Computed values

formula  symmetry  system  method  remark  E$_{surf}$ [J m⁻²]
AlGaTe$_{3}$(021)  Cc  -  r2SCAN+rVV10  -  0.49
TlKSe$_{3}$(010)  P2$_{1}$/c  -  DFT-r2SCAN  -  0.14
Mn$_{23}$Lu$_{6}$(100)  Fm-3m  -  DFT-r2SCAN  -  1.62
spinel LiTi2O4  Fd-3m  (310) surface  DFT-r2SCAN  -  1.31
cubic antiperovskite Ca$_{3}$SbN(110)  -  -  r2SCAN+rVV10  may be polar  1.83
FeNb$_{2}$B$_{2}$(211)  P4/mbm  -  DFT-r2SCAN  -  3.20
cubic lead titanate(210)  Pm-3m  -  DFT-r2SCAN  -  0.84
Ti$_{3}$GeO$_{8}$(100)  Cmmm  -  DFT-r2SCAN  -  0.65
Co$_{2}$CaGeN(111)  Cmcm  -  DFT-r2SCAN  -  1.56
ordered GeSe$_{0.25}$S$_{0.75}$(001)  P-1  -  DFT-r2SCAN  -  0.10
Zn$_{3}$Ni$_{2}$Ca(21-31)  P6/mmm  spin-unpolarized  DFT-r2SCAN  -  1.34
AlGaAsP(01-15)  R3m  -  DFT-r2SCAN  may be polar  1.11
NiLaLi(001)  Pnma  spin-unpolarized  DFT-r2SCAN  -  0.77
SiSe (silicon monoselenide)  Cmc2$_{1}$  (010)-oriented surface  r2SCAN+rVV10  -  0.14
Al$_{3}$AuTa$_{2}$(11-20)  P6$_{3}$/mmc  -  DFT-r2SCAN  -  1.96
LiSi$_{2}$N$_{3}$(110)  Cmc2$_{1}$  -  DFT-r2SCAN  -  1.86
ε-Ag3Sn  Pmmn  (001) surface, another cut  DFT-r2SCAN  -  0.68
Ni$_{5}$FeP(112)  P4/mmm  -  DFT-r2SCAN  -  1.96
Ti$_{2}$Sr$_{3}$O$_{6}$(101)  I4/mmm  -  DFT-r2SCAN  -  1.01
CoScGe$_{3}$(111)  Cmmm  spin-unpolarized  DFT-r2SCAN  -  1.20
Ir$_{3}$Fe$_{5}$(221)  Cmmm  -  DFT-r2SCAN  -  2.46
Ag$_{8}$Rh(110)  I4/mmm  -  DFT-r2SCAN  -  1.00
ordered In$_{0.5}$Al$_{0.5}$N(010)  Pmc2$_{1}$  -  DFT-r2SCAN  -  1.71
Ir$_{5}$La$_{2}$B$_{4}$(133)  Fmmm  -  DFT-r2SCAN  -  1.86
MoVZr(013)  Imma  -  DFT-r2SCAN  -  2.40
GaAu(110)  Pnma  -  DFT (LDA)  -  1.06
TaScN$_{2}$(10-10)  P6$_{3}$/mmc  -  DFT-r2SCAN  -  2.42
Zr2Fe3Si  P63/mmc  (10-11) surface  DFT-r2SCAN  -  2.47
Zn$_{2}$MoHf$_{3}$(001)  Cmmm  -  DFT-r2SCAN  -  1.80
Cr$_{2}$MnO$_{8}$(0001)  P-3  -  r2SCAN+rVV10  -  0.16
Bi$_{2}$PtK(10-17)  R3m  -  DFT-r2SCAN  perhaps lowered by a distortion  0.43
SnInZr(131)  Cmcm  -  DFT-r2SCAN  -  1.04